At the r2SCAN+rVV10 level, the band of the antisymmetric deformation of CH3 bonded to C (12 modes per cell) at the reacting site after the step O-H* + Mo(NtBu)2(NMe2)2 → O-Mo(NtBu)2(NMe2)* + HNMe2 on α-cristobalite SiO2(101) with a single-silanol density of 4.9 nm⁻² (cell area 1.6 nm²) (remark: such values missed their lab check in r2SCAN+rVV10; the product may have lower forms) shows an intensity-weighted mean harmonic frequency of 1485 1/cm and a harmonic vibrational frequency upon H-to-D isotopic substitution of 1064 1/cm. At the PBEsol level, the band of the scissor of NH2 bonded to Si (3 modes per cell) at the reacting site after the step N-H* + Hf(MeCp)2Me(OMe) → N-Hf(MeCp)2(OMe)* + CH4 on (0001) face of beta-Si3N4 carrying 6.0 NH2 sites and 6.0 NH sites per nm² (cell area 1.5 nm²) (remark: such values missed their lab check in r2SCAN+rVV10; the product may have lower forms) shows an intensity-weighted mean harmonic frequency of 1436 1/cm. According to HSE06 at r2SCAN's lattice, a substitutional Ge impurity complexed with H at an interstitial site (Ge_Si–H_i) in Si (charge -1, C3v symmetry, local vibrational mode: the highest of 2, mainly a stretch of Si-H) (remark: rough, as the stretch pulls hard on its neighbours) has a harmonic vibrational frequency (64-site supercell, single k-point) of 1310 1/cm. At the HSE06 at r2SCAN's lattice level, a N dopant on a C site complexed with H at an interstitial site (N_C–H_i) in 4H-SiC (4H polytype, charge 0, Cs symmetry, local vibrational mode: the 3rd highest of 4) shows a harmonic wavenumber of 1334 1/cm. At the rev-vdW-DF2 level, the band of the C-H stretch of CH3 bonded to N (the higher in wavenumber of 2 such; 2 modes per cell) at the reacting site after the step Ge-H* + SiMe3(NMe2) → Ge-NMe2* + SiHMe3 on 2×1-reconstructed (100) face of germanium with one hydrogen atom chemisorbed on every dimer atom (cell area 1.3 nm²) (remark: the product may have lower forms) shows an intensity-weighted mean harmonic frequency of 2923 1/cm. According to ωB97X-D3(BJ), gaseous ZnHBr (name: bromohydridozinc) has a harmonic frequency 1 of 4 (lowest to highest) of 322 1/cm, a harmonic frequency 2 of 4 (lowest to highest) of 435 1/cm, a harmonic frequency 3 of 4 (lowest to highest) of 436 1/cm and a harmonic frequency 4 of 4 (lowest to highest) of 1993 1/cm. At the rev-vdW-DF2 level, the band of the Al-O stretch of O bonded to Al and Mo (mixed with the Mo-O stretch of O bonded to Al and Mo; motion of the slab's own bonds; one mode per cell) at the reacting site after the step MoO2Cl2 → MoO2Cl* + Cl* on bare AlN(10-10) (0.9 nm² cell) (remark: the product may have lower forms) shows a harmonic wavenumber of 647 1/cm. According to r2SCAN+rVV10, the band of the umbrella of CH3 bonded to C (one mode per cell) at the reacting site after the step O-H* + ZnEt2 → O-ZnEt* + C2H6 on hydroxylated monoclinic HfO2(-111), with 2.3 terminal OH and 2.3 bridging OH per nm² (1.3 nm² cell) (remark: such values missed their lab check in r2SCAN+rVV10; the product may have lower forms) has a harmonic wavenumber of 1373 1/cm. According to PBEsol, the band of the bend of SiH bonded to three Ge (2 modes per cell) at the reacting site before the step Si-H* + HfCl4 → Si-HfCl3* + HCl on H-terminated Si0.5Ge0.5(100)-(2×1) (one H per dimer atom) (cell area 1.2 nm²) (remark: one random arrangement of the alloy) has an intensity-weighted mean harmonic frequency of 573 1/cm.